Computed values

We ran PBEsol on AlTaC2 [P63mc] and found that its computed lowest direct bandgap is 1.068 eV. When Nb1 O4 Ti1 [I-4m2, #119] is calculated with PBE, the average volume per atom is 12.6 Å³ per atom.